Calculated properties

compound	system	method	r(Sn-Ge) [Å]	smallest tin–chlorine internuclear separation (central atom to ligand) [Å]	largest Sn–Cl separation between centre and ligand [Å]	smallest chlorine–tin–chlorine angle [°]	widest angle at tin between two Sn–Cl bonds [°]	smallest Cl–Sn–Ge valence angle [°]
gaseous Sn(GeH3)Cl3⁻	doublet, anion of: trichloro(germyl)tin	ωB97X-D3(BJ)	2.595	2.400	2.529	100	155	96